First-principles data

- MgCo2O4 (Fd-3m): r2SCAN meta-GGA density ρ 5.19 g/cm3, formation energy ΔEcp relative to the most competing phases -32 meV per atom, energy of cohesion 5.06 eV/atom
- rhombohedral SnAl4GeSb4 (R3m): r²SCAN+rVV10 density ρ 4.48 g/cm3, formation energy ΔEcp relative to the most competing phases 32 meV per atom, energy of cohesion 3.53 eV/atom
- tetragonal lithium metaborate (LiBO2) (I-42d): r2SCAN meta-GGA density ρ 2.90 g/cm3, formation energy ΔEcp relative to the most competing phases -25 meV per atom, energy of cohesion 5.92 eV/atom [observed: LiBO2 (P21/c): density 2.18 g/cm³]
- orthorhombic Zn2MgO3 (Immm): r2SCAN meta-GGA density ρ 5.85 g/cm3, formation energy ΔEcp relative to the most competing phases 64 meV per atom
- cubic Ru7Ti4As6 (Im-3m): r2SCAN meta-GGA density ρ 8.86 g/cm3, formation energy ΔEcp relative to the most competing phases 89 meV per atom, energy of cohesion 5.29 eV/atom, density of states at the Fermi level 0.63 per eV per atom
- rhombohedral Fe2CuO4H (R-3m): r²SCAN+rVV10 density ρ 4.98 g/cm3, formation energy ΔEcp relative to the most competing phases 69 meV per atom, energy of cohesion 4.78 eV/atom
- orthorhombic Mn2C (Pnnm): r2SCAN meta-GGA density ρ 6.39 g/cm3, formation energy ΔEcp relative to the most competing phases -14 meV per atom, energy of cohesion 4.77 eV/atom, density of states at the Fermi level 0.45 per eV per atom
- tetragonal beryllium telluride (BeTe) (P42/mnm): r2SCAN meta-GGA density ρ 4.76 g/cm3, formation energy ΔEcp relative to the most competing phases 69 meV per atom, energy of cohesion 3.43 eV/atom [observed: BeTe (F-43m): cohesive energy 661 kJ/mol, or 3.43 eV per atom (heats of formation); BeTe (zincblende, F-43m): density 5.09 g/cm³ (calculated (X-ray) density)]
- monoclinic SnCdAgCs4Sb (Cm): r²SCAN+rVV10 density ρ 4.82 g/cm3, formation energy ΔEcp relative to the most competing phases 24 meV per atom, energy of cohesion 2.13 eV/atom
- Ag2ZnSnTe4 (I-4): r2SCAN meta-GGA density ρ 5.87 g/cm3, formation energy ΔEcp relative to the most competing phases -11 meV per atom, energy of cohesion 2.72 eV/atom
- hexagonal polonium dioxide (PoO2) (P63/mmc): r2SCAN meta-GGA density ρ 4.37 g/cm3, formation energy ΔEcp relative to the most competing phases 414 meV per atom, energy of cohesion 3.26 eV/atom, density of states at the Fermi level 0.01 per eV per atom [observed: PoO2 (Fm-3m): density 8.96 g/cm³]
- Ca2PtInGaAs3 (P-6m2): r²SCAN+rVV10 density ρ 6.01 g/cm3, formation energy ΔEcp relative to the most competing phases 84 meV per atom, energy of cohesion 4.05 eV/atom, density of states at the Fermi level 0.28 per eV per atom
- γ-selenium dioxide: r²SCAN+rVV10 density ρ 4.42 g/cm3, formation energy ΔEcp relative to the most competing phases -193 meV per atom, energy of cohesion 3.55 eV/atom [observed: SeO2 (downeyite, P42/mbc): density 4.15 g/cm³]
- NiTe2 (Pnma): DFT (PBEsol) density ρ 7.97 g/cm3, formation energy ΔEcp relative to the most competing phases 18 meV per atom, density of states at the Fermi level 0.51 per eV per atom [observed: NiTe2 (melonite, P-3m1): density 7.35 g/cm³ (average value)]
- monoclinic BiKO2 (C2/c): r2SCAN meta-GGA density ρ 6.08 g/cm3, formation energy ΔEcp relative to the most competing phases -42 meV per atom, energy of cohesion 3.70 eV/atom
- monoclinic VTiSrTl5S8 (P21): r²SCAN+rVV10 density ρ 5.68 g/cm3, formation energy ΔEcp relative to the most competing phases 31 meV per atom, energy of cohesion 4.03 eV/atom
- orthorhombic BeTiSi (Pnma): r2SCAN meta-GGA density ρ 3.84 g/cm3, formation energy ΔEcp relative to the most competing phases -37 meV per atom, energy of cohesion 4.97 eV/atom, density of states at the Fermi level 0.28 per eV per atom
- triclinic MoO3·H2O (P1): r²SCAN+rVV10 density ρ 3.55 g/cm3, formation energy ΔEcp relative to the most competing phases 22 meV per atom, energy of cohesion 4.79 eV/atom [observed: H2MoO4 (phase not stated): density 3.112 g/cm³]
- rhombohedral AlCo3O6 (R3): r2SCAN meta-GGA density ρ 5.88 g/cm3, formation energy ΔEcp relative to the most competing phases 21 meV per atom, energy of cohesion 5.28 eV/atom
- Fe4Al3 (I4/mmm): r2SCAN meta-GGA density ρ 5.67 g/cm3, formation energy ΔEcp relative to the most competing phases 38 meV per atom, energy of cohesion 4.40 eV/atom, density of states at the Fermi level 0.33 per eV per atom
- cubic Al16SiAs15 (I-43m): r2SCAN meta-GGA density ρ 3.58 g/cm3, formation energy ΔEcp relative to the most competing phases 41 meV per atom, energy of cohesion 3.83 eV/atom, density of states at the Fermi level 0.20 per eV per atom
- Hf3Si (Pm-3n): r2SCAN meta-GGA density ρ 12.07 g/cm3, formation energy ΔEcp relative to the most competing phases 352 meV per atom, energy of cohesion 6.18 eV/atom, density of states at the Fermi level 1.09 per eV per atom
- hexagonal NbIn2S2 (P63/mmc): vdW-DF-cx density ρ 5.97 g/cm3, formation energy ΔEcp relative to the most competing phases -2 meV per atom, density of states at the Fermi level 0.30 per eV per atom
- rhombohedral Ir3LuSi7 (R-3c): r2SCAN meta-GGA density ρ 9.54 g/cm3, formation energy ΔEcp relative to the most competing phases -48 meV per atom, energy of cohesion 6.05 eV/atom, density of states at the Fermi level 0.02 per eV per atom